C diffusion along the coherent interface of Ir(111) with Ru(0001), matched at 1:1 surface cells, rotated by 0°, Ru strained by 0.5% and 0.5%; RPBE (remark: the same calculation in r2SCAN missed its lab check; an idealized interface); migration activation energy Em of the C interstitial along [-101] 1.26 eV; migration activation energy Em of the C interstitial along [1-21] 1.26 eV
C diffusion in the Σ9 symmetric tilt grain boundary of fcc Cu with (114) boundary plane and [1-10] tilt axis; r2SCAN (remark: this method missed its lab check); migration activation energy Em of the C interstitial along [1-10] 0.77 eV; migration activation energy Em of the C interstitial along [22-1] 1.41 eV
C migration in bulk fcc Au; RPBE (remark: the same calculation in r2SCAN missed its lab check); C interstitial migration energy barrier 0.49 eV